{"compound": "ordered Ba0.75Ca0.25ZrO3", "space_group": "P-42m", "method": "DFT (LDA)", "remark": "doubtful: it includes the strain energy of another functional's geometry", "energy relative to the composition-weighted average of BaZrO3 and CaZrO3 in their I4/mcm forms [meV/atom]": 20.62}
{"compound": "ordered Ba0.5Ca0.5ZrO3", "space_group": "I-42m", "method": "DFT-r2SCAN", "energy relative to the composition-weighted average of BaZrO3 and CaZrO3 in their I4/mcm forms [meV/atom]": 14.82}